DFT results

r²SCAN+rVV10 gives the reaction N-H* + InMe3 → N-InMe2* + CH4 (first ligand exchange) on Si(100)-(2×1), with one NH2 and one H on each dimer, and every NH2 on the same side of the row (1.18 nm² cell) a length of the new In-N bond in the product of 2.14 Å.
r²SCAN+rVV10 predicts that the reaction In(CH3)3(g) → In(CH3)2* + CH3* (dissociative adsorption; In(CH3)2 goes to the N atom and CH3 to the Al atom) at two bonded surface atoms (bare Al and bare N) on clean AlN(10-10) (1.23 nm² cell) has a length of the new In-N bond in the product of 2.15 Å and a length of the new C-Al bond in the product of 2.00 Å.